First-principles data

formula; space group; case; method; remark; result
TiSi; Cmmm; at 5 GPa; PET-OMat-S (machine-learned potential); -; lowest zone-center optical phonon frequency (negative if imaginary) 172.8 1/cm
ZrSe2; -; sheet, +2.4% uniaxial strain along a shortest lattice vector, other dimensions held; MACE-MPA-0 (machine-learned potential); -; lowest zone-center optical phonon frequency (negative if imaginary) 110.7 1/cm
Na2Zn2CSe; P4mm; -; DFT-PBEsol; -; lowest zone-center optical phonon frequency (negative if imaginary) 65.08 1/cm
P-AuBr; -; -3% uniaxial strain along [100]; vdW-DF-cx; -; lowest zone-center optical phonon frequency (negative if imaginary) 11.75 1/cm
2H-SnS2; P-3m1; +3.6% shear strain between [1-100] and [0001]; vdW-DF-cx; -; lowest zone-center optical phonon frequency (negative if imaginary) 194.4 1/cm
Ag5BiS4Cl2; Amm2; -; MACE-MPA-0 (machine-learned potential); -; lowest zone-center optical phonon frequency (negative if imaginary) 24.30 1/cm
MoWS2Te2; P-6m2; -; MACE-MPA-0+D3(BJ) (machine-learned potential); -; lowest zone-center optical phonon frequency (negative if imaginary) 16.32 1/cm
MgBe2As2; P-3m1; -; DFT-r2SCAN; -; "lowest zone-center optical phonon frequency (negative if imaginary) 104.2 1/cm; average high-frequency dielectric constant 9.392; static refractive index n(0) averaged over directions 3.065"
BiCl3; Pm-3m; -1% biaxial strain in the (001) plane; DFT-PBEsol; -; lowest zone-center optical phonon frequency (negative if imaginary) -35.10 1/cm
Y2NiCoO6; P-6m2; -; MACE-MPA-0 (machine-learned potential); not the ground state; lowest zone-center optical phonon frequency (negative if imaginary) -46.42 1/cm
SnSSe; -; sheet, +0.8% biaxial strain in its plane; DFT-PBE; -; lowest zone-center optical phonon frequency (negative if imaginary) 125.8 1/cm
Ir; Fd-3m; -; DFT-r2SCAN; -; lowest zone-center optical phonon frequency (negative if imaginary) -132.5 1/cm
BiTeCl; P63mc; -0.75% uniaxial strain along [0001]; MACE-MPA-0+D3(BJ) (machine-learned potential); -; lowest zone-center optical phonon frequency (negative if imaginary) 24.79 1/cm
Na2HgCl3; P-3m1; -; PET-OMAD-S (machine-learned potential); -; lowest zone-center optical phonon frequency (negative if imaginary) 44.61 1/cm
YSc2In2N5; R3m; -; PET-OMAD-S (machine-learned potential); -; lowest zone-center optical phonon frequency (negative if imaginary) 82.29 1/cm
CaZnSeTe; R3m; -; PET-OMat-S (machine-learned potential); -; lowest zone-center optical phonon frequency (negative if imaginary) 35.36 1/cm